Simulation summary

Cd5TeS4 (space group I-4) / r²SCAN+rVV10 / volume 26.7 Å³ per atom
TiNi$_{2}$O$_{4}$ (space group Cmmm) / r2SCAN / volume 10.3 Å³ per atom
ScAsTe (space group Pnma) / r2SCAN / volume 24.5 Å³ per atom
Be$_{2}$Ta (space group Fd$\bar{3}$m) / r2SCAN / volume 11.5 Å³ per atom